monoclinic Ta4CN3 [P2/m, no. 10] / BEEF-vdW / V/N: 10.9 Å^3/atom
tetragonal Li2HgBr4 [I-42m, no. 121], external pressure of 1.5 GPa / DFT (PBEsol) / V/N: 25.8 Å^3/atom